HSE06 hybrid DFT run on Cu2ScLuO2Se2 in P4mm, tetragonal (remark: doubtful: it includes the strain energy of another functional's geometry) finished: enthalpy of formation = -2.07 eV/atom
PBEsol+D3 run on ilmenite-type SnZnO3 in R-3, rhombohedral, -1% uniaxial strain along [0001] finished: volume per atom = 11.4 Å³/atom